Computed values

Compound & Symmetry & Case & Method & Result & experiment \\
\hline
FeBi2PbO6 & R3 & - & DFT-r2SCAN & largest spin moment on one atom 3.454 μB & - \\
NpBr4 & I41/amd & +0.75% biaxial strain in the (100) plane & optB86b-vdW+U+SOC & largest spin moment on one atom 2.238 μB; largest orbital moment on one atom, in size 0.127 μB & - \\
BaCoO8SSe & Cm & ferromagnetic alignment & BEEF-vdW & largest spin moment on one atom 2.617 μB & - \\
TlMnF3 & Pm-3m & +2% uniaxial strain along [001] & WC & largest spin moment on one atom 4.311 μB & unstrained TlMnF3 (cubic perovskite, Pm-3m): ordered moment = 4.9 μB (for Mn, 4.2 K, neutron diffraction) \\
Cu2MnHfS4 (copper manganese hafnium sulfide) & I-42m & - & vdW-DF-C09 & largest spin moment on one atom 4.274 μB & - \\
Cs2NaVI6 (cesium sodium vanadium iodide) & P-3m1 & - & DFT-HSE06 & largest spin moment on one atom 2.024 μB & - \\
BrCe2ClSe2 & P-4m2 & uniaxial strain ∥ [001]: +2%, transverse dimensions constant & PBEsol+SOC & largest spin moment on one atom 0.878 μB; largest orbital moment on one atom, in size 1.082 μB & - \\
Na3RuF7 (sodium ruthenium fluoride) & Cm & cell parameters taken from Ag3RuF7 & TASK & largest spin moment on one atom 1.695 μB & - \\